Calculated properties

r²SCAN run on Al1 B2 In1 N4 [P-4m2] finished: ρ = 5.049 g/cm^3, mean nearest-neighbour distance = 1.737 Å, lattice constant a = 2.868 Å, cell length c = 8.776 Å, mean B-site bond distance (CN = 4) = 1.662 Å
r²SCAN run on C2 Ge2 Pb1 Si3 [Cmm2] finished: ρ = 5.674 g/cm^3, mean nearest-neighbour distance = 2.105 Å, lattice constant a = 6.344 Å, b-axis lattice constant = 7.910 Å, cell length c = 5.374 Å, mean Pb-site bond distance (CN = 4) = 2.595 Å
GGA-PBE run on Fe1 Ni9 [P-6m2] finished: ρ = 8.838 g/cm^3, mean nearest-neighbour distance = 2.491 Å, lattice constant a = 2.491 Å, cell length c = 20.43 Å, mean Ni-site bond distance (CN = 12) = 2.494 Å
GGA-PBE run on Hf2 O9 Pb3 Zr1 [P-3m1] finished: ρ = 9.299 g/cm^3, mean nearest-neighbour distance = 2.238 Å, lattice constant a = 5.890 Å, cell length c = 7.214 Å, mean Hf-site bond distance (CN = 6) = 2.076 Å
GGA-PBEsol run on ruthenium dioxide [P4_2/mnm] finished: ρ = 7.191 g/cm^3, mean nearest-neighbour distance = 1.931 Å, lattice constant a = 4.461 Å, cell length c = 3.088 Å, mean Ru-site bond distance (CN = 6) = 1.957 Å [experimental value: density = 7.05 g/cm³, a = 4.52, c = 3.12 Å (C4 (rutile) type)]
GGA-PBEsol run on Hf1 O6 Sn1 Sr2 [P4/mmm] finished: ρ = 6.936 g/cm^3, mean nearest-neighbour distance = 2.201 Å, lattice constant a = 4.093 Å, cell length c = 8.125 Å, mean Sr-site bond distance (CN = 12) = 2.887 Å
GGA-PBE run on hafnium silicate [P2_1/m] finished: ρ = 6.829 g/cm^3, mean nearest-neighbour distance = 1.745 Å, lattice constant a = 5.421 Å, b-axis lattice constant = 3.622 Å, cell length c = 6.858 Å, β angle of the conventional unit cell = 102.2 ° [experimental value: HfSiO4 (hafnon, I41/amd): density = 6.97 g/cm³ (calculated from X-ray cell, synthetic)]
GGA-PBEsol run on WCrSe6 [P4/mmm] finished: ρ = 5.260 g/cm^3, mean nearest-neighbour distance = 2.393 Å, lattice constant a = 4.831 Å, cell length c = 9.598 Å, mean Se-site bond distance (CN = 2) = 2.410 Å
PBE+D3(BJ) run on zinc tin nitride [P-6m2] finished: ρ = 5.962 g/cm^3, mean nearest-neighbour distance = 1.990 Å, lattice constant a = 3.447 Å, cell length c = 5.742 Å, mean Sn-site bond distance (CN = 3) = 1.990 Å
GGA-PBEsol run on Pt3S4 [Fd-3m] finished: ρ = 9.655 g/cm^3, mean nearest-neighbour distance = 2.340 Å, lattice constant a = 9.938 Å, Pt-site bond distance averaged over the first neighbor shell = 2.374 Å
GGA-PBEsol run on In3AsSb2 [P3m1] (remark: doubtful) finished: ρ = 5.652 g/cm^3
GGA-PBEsol run on V [Im-3m], +0.5% biaxial strain in the (110) plane finished: ρ = 6.513 g/cm^3, mean nearest-neighbour distance = 2.555 Å, shortest V–neighbor distance in the first coordination shell = 2.555 Å, longest V–neighbour distance in the first coordination sphere = 2.575 Å, out-of-plane strain ε_⊥ for the (110) orientation = -0.702 % [experimental value: unstrained V (cubic, Im-3m): density = 6110 kg/m³, or 6.11 g/cm³ (298 K)]
rVV10 run on Pb6 Se5 Sn2 Te3 [Pm] finished: ρ = 7.307 g/cm^3, mean nearest-neighbour distance = 3.080 Å, lattice constant a = 9.003 Å, b-axis lattice constant = 4.481 Å, cell length c = 12.72 Å, β angle of the conventional unit cell = 90.17 °
PBE+D3(BJ) run on Al1 Bi1 O3 [P3m1] finished: ρ = 7.124 g/cm^3, mean nearest-neighbour distance = 2.011 Å, lattice constant a = 3.333 Å, cell length c = 6.881 Å, mean Bi-site bond distance (CN = 6) = 2.362 Å [experimental value: Al1 Bi1 O3 (perovskite, R3c): density = 8.201 g/cm³ (from unit-cell volume)]
r²SCAN run on fcc palladium hydride, biaxial ε_∥ = +0.8%, (001) plane finished: ρ = 10.28 g/cm^3, mean nearest-neighbour distance = 2.026 Å, shortest Pd–neighbor distance in the first coordination shell = 2.026 Å, longest Pd–neighbour distance in the first coordination sphere = 2.070 Å, out-of-plane strain ε_⊥ for the (001) orientation = -1.309 %
GGA-PBE run on As1 Bi1 O4 [Cmcm] finished: ρ = 5.913 g/cm^3, mean nearest-neighbour distance = 1.823 Å, lattice constant a = 5.813 Å, b-axis lattice constant = 8.649 Å, cell length c = 7.773 Å, mean Bi-site bond distance (CN = 6) = 2.404 Å [experimental value: As1 Bi1 O4 (rooseveltite, monazite type, P21/c): density = 6.86 g/cm³]